formula & space group & functional & volume [Å³ per atom] \\
\hline
trigonal AuCuSnBi & P3m1 & GGA-PBEsol & 21.8 \\
tetragonal LaNi$_2$BiSb & P4/nmm & r²SCAN & 21.2 \\
In3Ga2AsSb4 & Imm2 & r2SCAN+D4 & 30.9 \\
orthorhombic Ga$_3$Al$_2$As$_2$P$_3$ & F222 & PET-OMAD-S (machine-learned potential) & 21.2 \\
MgZnHg2STe3 & Amm2 & PET-MAD-S 1.6 (machine-learned potential) & 30.7 \\
orthorhombic CoTeBr & Pmmn & rVV10 & 23.9 \\
rhombohedral MoRu$_3$Ge$_4$ & R3 & PET-OMAD-S (machine-learned potential) & 14.3 \\
monoclinic Pb$_4$SnS$_2$Se$_3$ & Cm & HSE & 27.8 \\